Calculated properties

HfPdZn4 [P4/mmm] by PET-OMAD-S (machine-learned potential) => bulk modulus 117 GPa
yttrium digermanate [C2/m] by MACE-MPA-0 (machine-learned potential) => bulk modulus 120 GPa
CrPdAg2 [P4/mmm] by HSE => bulk modulus 103 GPa
HfRhAs [P-62m] by PET-MAD-S 1.6 (machine-learned potential) => bulk modulus 170 GPa
MgCuSb [P63mc] by PET-OMat-S (machine-learned potential) => bulk modulus 64 GPa
Sn3CdTe4 [Cmmm] by r²SCAN => bulk modulus 46 GPa
TiSb4 [Cmmm] by SevenNet-0 (machine-learned potential) => bulk modulus 66 GPa
Ta3TiMo5 [Cm] by PET-OMat-S (machine-learned potential) => bulk modulus 212 GPa
ScPd2Ga [P63/mmc] by GGA-PBEsol => bulk modulus 137 GPa
In2FeCo9N3 [P-3m1] by MACE-MPA-0 (machine-learned potential) => bulk modulus 202 GPa
chalcopyrite cadmium tin diarsenide by MACE-MPA-0 (machine-learned potential) => bulk modulus 47 GPa
NiAl2 [Fm-3m] by GGA-PBEsol => bulk modulus 120 GPa